Calculated properties

| formula | symmetry | functional | calculated band gap [eV] |
|---|---|---|---|
| K2AgCrF6 | Fm-3m | r2SCAN+U | 3.35 |
| antifluorite K2ReBr6 | Fm-3m | HSE06+D3 | 2.44 |
| LiSiBO4 | I-4 | HSE06 | 8.59 |
| V4C2N | C2/c | r2SCAN | 0.00 |
| Sc4N2S3 | Pnnm | HSE06 | 2.13 |
| Cs2ScInI6 (cesium scandium indium iodide) | Fm-3m | HSE06 | 2.55 |
| Eu2TiTaO6 | P4/mmm | r2SCAN | 0.00 |
| Cs2CaSnCl6 (cesium calcium tin chloride) | Fm-3m | HSE06 | 4.46 |